Computed values

Compound  Symmetry  System  Theory  Remark  Result
GaAlSe₃  Cmc2₁  -  r2SCAN+D4  -  conduction-band effective mass 0.40 mₑ
Ba₂PtCu  R3m  point defect Rb_Ba (site 1 of 2), 1 out of 14  r2SCAN meta-GGA  -  DOS near E_F (about ±0.4 eV) 0.667 states/eV per atom
Sr2Ca2S3O  Imm2  -  LMBJ  -  conduction-band effective mass 0.54 mₑ
Ba3Ag2  R-3  -  HSE06 hybrid DFT  -  DOS near E_F (about ±0.4 eV) 0.853 states/eV per atom
Ca2Pb4Se3S3  Pmmm  -  N12-SX  -  median photon energy of the optical transitions 4.270 eV
LaFCl2  Cmcm  -  DD-r2SCANH+SOC  -  calculated band gap 7.70 eV
Y₂VO₅  C2/c  -  r2SCAN meta-GGA  -  lattice constant a 15.05 Å; unit cell dimension b 6.832 Å; unit-cell parameter c 10.26 Å; β angle of the conventional unit cell 121.7 deg
RhSbSe₄  -  point defect I_Se (next to 1 Rh and 2 Sb) in a sheet, 1 out of 24  HSE06 hybrid DFT  -  calculated largest E_g near the Fermi energy 1.109 eV; calculated E_gap (HOMO-LUMO) 0.000 eV
InGa5Bi6  C2/m  -  DFT (PBEsol)  -  cell volume per atom 25.6 Å³ per atom
Sr₂Ag  C2/m  point defect Ba_Sr (3-fold site), 1 out of 24  DFT (PBEsol)  -  DOS near E_F (about ±0.4 eV) 0.847 states/eV per atom
BaRuPtO6  P312  -  DFT (PBEsol)  -  DOS near E_F (about ±0.4 eV) 0.440 states/eV per atom; spin polarisation near the Fermi level 38.15 %; highest spin moment of any atom 1.054 μB
CaAu₃Sn₃ (110) surface  P2₁/m  8.0 Å thick layer  PET-OMAD-S (machine-learned potential)  -  surface energy 0.57 J/m^2
half-Heusler TiPtGe  -  point defect Na_Ge, 1 out of 8  AM05  doubtful: it includes the strain energy of another functional's geometry  energy of substitution 4.09 eV
Pd₅BiSe  P4/mmm  point defect Pb_Bi, 1 out of 4  mBEEF  doubtful: it includes the strain energy of another functional's geometry  energy of substitution -0.08 eV
Ga₅AlP₃As₃  P3m1  point defect Hg_Ga (site 1 of 5), 1 out of 15  r2SCAN meta-GGA  -  energy of substitution 1.88 eV
Ga₂Te₄Se  C2/m  -  DFT-LDA  -  conduction-band effective mass 0.28 mₑ
Y₂NiAl₄Si₂  I4/mmm  neutral point defect Vac_Y, 36-atom supercell, referenced to the pure elements  optB86b-vdW  doubtful: it includes the strain energy of another functional's geometry  formation energy 3.06 eV
NaIrS₂ (101̄0) surface  P3̄m1  6.3 Å thick layer  r2SCAN meta-GGA  -  electron affinity (EA) 4.74 eV
MoSn₃S₄Te₄  Cm  neutral point defect Moᵢ, 24-atom supercell, referenced to the pure elements  r2SCAN meta-GGA  -  formation energy -0.33 eV
TaWIr3Co3  Amm2  -  HSE06 hybrid DFT  -  calculated band gap 0.00 eV
Sc4ZrAg3  P4/mmm  Au substituting for Ag (14-fold site), 1 in 12  SOGGA11  -  DOS near E_F (about ±0.4 eV) 1.044 states/eV per atom
CoNiInSb  P21  (100) surface, 9.7 Å film  HSE12s  -  DOS near E_F (about ±0.2 eV) 0.304 states/eV per atom
calcium metavanadate  C2/m  point defect W_V, 1 out of 6  DFT (PBEsol)  doubtful  energy of substitution 1.34 eV
Hf₄Pt₃Au  Pm  point defect Pd_Au, 1 out of 4  r2SCAN+rVV10  -  energy of substitution -0.31 eV